{"formula": "InGaZnO4 (amorphous)", "case": "14 non-hydroxyl O atoms (those within 4 Å of the defect) at interstitial H (charge +1; as a hydroxyl; nearest metals Zn at 2.3 Å, Ga at 2.4 Å, Zn at 2.8 Å, In at 3.0 Å and Ga at 3.1 Å)", "xc": "r²SCAN", "remark": "not checked against measurements; a learned potential made the glass; the structure isn't a minimum in HSE06; includes a lasting rearrangement of the glass; without the cell's charged background, about 0.2 eV higher per unit of positive charge", "mean initial-state O 1s binding-energy shift (relative to the same atoms without the defect) [eV]": 0.13}